DFT results

MgCu3Ga2 (P63/mmc), (10-10) surface, 3.6 Å film by r²SCAN → surface energy γ 1.32 J m⁻²
ordered Ba0.75Ca0.25O (Pm-3m, #221) by HSE06 → formation enthalpy -2.54 eV per atom
ZnCd2Te3 (Cc, #9), (010) facet, film thickness 13.5 Å by r2SCAN+D3(BJ)-ATM → electron affinity 3.76 eV
Mo2V2S7Se (P3m1), neutral Mo vacancy (site 2 of 2), 36-atom cell by rVV10 → D(E) averaged from about 0.4 eV below to about 0.4 eV above EF 0.301 states/eV per atom, spin polarization around the Fermi energy -27.96 %, net spin magnetic moment per cell 5.249 μ_B, largest on-site spin moment 0.796 μ_B
ordered Sc0.6Ga0.2Al0.2N (Imm2, #44), (010) facet, film thickness 8.8 Å by HSE06 → computed min. direct gap 1.972 eV
NiIr2Zr (P4/mmm, #123), Ag dopant on a Ni site, 1/8 substitution by LDA → D(E) averaged from about 0.4 eV below to about 0.4 eV above EF 0.800 states/eV per atom
Ni5Co (P4/mmm, #123), (101) facet, film thickness 9.5 Å by HSE06 (remark: doubtful: the cells may be in different spin or electronic states, so their differences needn't come from the stated change) → net magnetic moment μ 1.06 μB/atom
Sc6ZnSe5 (C2/m), (010) surface, 17.2 Å film by HISS → D(E) averaged from about 0.2 eV below to about 0.2 eV above EF 0.316 states/eV per atom
NaMn3O6 (C2/m), (010) surface, 12.6 Å film by HISS → computed energy gap 2.32 eV
Ti2C (I41/amd), K substituting for Ti, 1 in 16 by PBEsol → D(E) averaged from about 0.4 eV below to about 0.4 eV above EF 0.662 states/eV per atom
3R-CuYO2, Hf dopant on a Cu site, 1/7 substitution by DD-r2SCANH → computed maximum gap around the Fermi energy 2.043 eV, computed E_LUMO − E_HOMO 2.043 eV, net spin magnetic moment per cell 1 μ_B, largest on-site spin moment 0.223 μ_B; vs measured: undoped CuYO2 (phase not stated): optical gap 3.5 eV
GaZn2LiO4 (I-42m, #121), Al dopant on a Zn site, 1/8 substitution by HSE06 → computed maximum gap around the Fermi energy 3.325 eV, computed E_LUMO − E_HOMO 0.000 eV
ordered CuInS1.5Te0.5 (C2, #5), Hg dopant on a Cu site, 1/8 substitution by PBEsol+D3 → computed E_LUMO − E_HOMO 0.000 eV
Tl3PO4 (P6_3, #173), Sn dopant on a P site, 1/4 substitution by r²SCAN → length of lattice vector a 8.619 angstrom, c-axis lattice parameter 5.097 angstrom, mean distance between the dopant and its 4 nearest neighbours 1.958 angstrom, relative change in mean atomic volume 2.345 %
TiMn2Se4 (P-1, #2) by PBEsol → D(E) averaged from about 0.4 eV below to about 0.4 eV above EF 0.680 states/eV per atom, spin polarization around the Fermi energy -2.79 %, largest on-site spin moment 3.197 μ_B
Bi3Ca3As2PSe3 (Cm, #8) by PBEsol → volume per atom 26.0 Å3/atom